Calculated properties

crystal  symmetry  case  functional  remark  result
Pd_Mo in free-standing monolayer 2H-MoTe₂  -  -  HSE06  such sites, shapes and spins missed their lab check  d_min(Pd–Te) in charge state +2 2.65 Å; Bader charge of the Pd atom in charge state +2 -0.33 e; d_min(Pd–Te) in charge state 0 2.64 Å; Bader charge of the Pd atom in charge state 0 -0.31 e; d_min(Pd–Te) in charge state -1 2.67 Å; Bader charge of the Pd atom in charge state -1 -0.28 e
α-GeTe  R3m  Pd on Ge's site  DD-RSH-CAM  this charge state isn't settled  nearest-neighbour distance d_NN of Pd (neighbour: Te), charge -1 2.76 Å; off-centre displacement of the Pd atom at charge -1 0.10 Å; nearest-neighbour distance d_NN of Pd (neighbour: Te), charge -2 2.80 Å; off-centre displacement of the Pd atom at charge -2 0.12 Å